We ran r2SCAN shifted to the HSE06 gap + SOC on Lu2CI2 (P-3m1) and found that its ordinary refractive index at 589 nm is 3.11 and its refractive index for 589 nm light polarised parallel to the c-axis is 2.93.
We ran r2SCAN+rVV10 shifted to the HSE06 gap on CsBaLaCl6 (P-31c) and found that its ordinary refractive index at 589 nm is 1.62 and its refractive index for 589 nm light polarised parallel to the c-axis is 1.59.
When NaBeInF4 (P2_1/m) is calculated with r2SCAN+rVV10 shifted to the HSE06 gap, the refractive index (589 nm, 38° from c) is 1.64, the n(589 nm) at 48° from the a axis is 1.77 and the refractive index at 589 nm for light polarized along b is 1.87.
When K2Ti4O9 (C2/m) is calculated with r2SCAN shifted to the HSE06 gap, the refractive index at 589 nm for light polarized along b is 2.03, the n(589 nm) at 34° from the a axis is 2.03 and the refractive index (589 nm, 17° from c) is 2.12.
When SrCoPuO6 (P-31c) is calculated with r2SCAN+U shifted to the HSE06 gap, the ordinary refractive index at 589 nm is 2.52 and the refractive index for 589 nm light polarised parallel to the c-axis is 2.21.
When C8H8Cl2CuNO2 (P-1) is calculated with r2SCAN+rVV10 shifted to the HSE06 gap, the refractive index (589 nm, 25° from c) is 1.79, the 589 nm refractive index along an indicatrix axis inclined at 32° to b is 1.87 and the n(589 nm) at 52° from the a axis is 2.16.
We ran r2SCAN+rVV10 shifted to the HSE06 gap on Gd2Te3 (Pnma) and found that its refractive index along the a axis at 589 nm is 3.76, its refractive index at 589 nm for light polarized along b is 3.52 and its refractive index for 589 nm light polarised parallel to the c-axis is 3.78.
We ran r2SCAN+U shifted to the HSE06 gap on inverse weberite MnFeF5·2H2O and found that its refractive index along the a axis at 589 nm is 1.60, its refractive index at 589 nm for light polarized along b is 1.68 and its refractive index for 589 nm light polarised parallel to the c-axis is 1.59.